DFT results

orthorhombic MgY3Ir2RhZn2 in Amm2, No. 38, (0 1 0) face, film thickness 6.2 Å by hybrid DFT (HSE06) → calculated band gap 0.00 eV